Sr2MnNbO6 (space group I4/m) / r²SCAN+U / highest magnetic moment on any atom: 3.30 Bohr magnetons / J_s: 0.00 T / min(E_non-FM) − E_FM: -7 meV per magnetic atom